amorphous In-Ga-Zn oxide (In:Ga:Zn = 2:2:1), Ga atom (bonded to 5 O at 1.84 to 2.24 Å), defect-free, quenched sample 6 | LAK on r²SCAN geometries (remark: such values missed their lab check; a learned potential made the glass) | gallium-71 quadrupolar coupling C_Q: 16.4 MHz
a-InGaZnO4 at a low density of 5.53 g/cm³, Ga atom (bonded to 4 O; 2.96 Å from the defect) at an O vacancy holding one H (charge +1; as H on metal; the missing O was bonded to 2 In and 1 Ga; nearest metals Ga at 2.0 Å, In at 2.1 Å, In at 2.7 Å, Ga at 3.0 Å and Zn at 3.3 Å) | r2SCAN (remark: such values missed their lab check; a learned potential made the glass) | gallium-71 quadrupolar coupling C_Q: -14.0 MHz | quadrupole asymmetry parameter η: 0.80
Ga2O3 (amorphous), Ga atom (bonded to 5 O; to 4 O without the defect; 2.56 Å from the defect) at interstitial H (charge -1; as a hydroxyl; nearest metals Ga at 2.6 Å, Ga at 2.6 Å, Ga at 2.8 Å, Ga at 2.8 Å and Ga at 2.9 Å) | HSE06 on r²SCAN geometries (remark: such values missed their lab check; a learned potential made the glass; metals trap two of the electrons, and in HSE06 such forms are almost never as stable as charge +1) | gallium-71 quadrupolar coupling C_Q: 15.7 MHz
amorphous oxide with a metal composition of In:Ga:Zn = 1:3:2, Ga atom (bonded to 4 O; 2.47 Å from the defect) at an O vacancy holding one H (charge -1; as H on metal; the missing O was bonded to 1 In, 1 Ga and 1 Zn; nearest metals Zn at 1.8 Å, In at 2.3 Å, Ga at 2.8 Å, Zn at 3.2 Å and Ga at 3.5 Å) | HSE06 on r²SCAN geometries (remark: such values missed their lab check; a learned potential made the glass; metals trap two of the electrons, and in HSE06 such forms are almost never as stable as charge +1; includes a lasting rearrangement of the glass) | gallium-71 quadrupolar coupling C_Q: 21.5 MHz
amorphous oxide with a metal composition of In:Ga:Zn = 2:1:1, Ga atom (bonded to 5 O at 1.90 to 2.00 Å), defect-free, melt-quenched sample 6 | r2SCAN (remark: such values missed their lab check; a learned potential made the glass) | gallium-71 quadrupolar coupling C_Q: 17.0 MHz | quadrupole asymmetry parameter η: 0.32
amorphous oxide with a metal composition of In:Ga:Zn = 1:2:1, Ga atom (bonded to 4 O; 2.75 Å from the defect) at interstitial H (charge -1; as a hydroxyl; nearest metals Ga at 2.4 Å, Zn at 2.5 Å, Zn at 2.5 Å, In at 2.6 Å and Ga at 2.8 Å) | LAK on r²SCAN geometries (remark: such values missed their lab check; a learned potential made the glass; metals trap two of the electrons, and in HSE06 such forms are almost never as stable as charge +1) | gallium-71 quadrupolar coupling C_Q: 26.9 MHz